Calculated properties

According to AM05, Sr4Cu4SOSe2F4 in I4mm, tetragonal (remark: doubtful: it includes the strain energy of another functional's geometry) has a formation energy referenced to the P4mm phases of Sr2Cu2SSeF2 and Sr2Cu2OSeF2 of 1.389 meV per atom.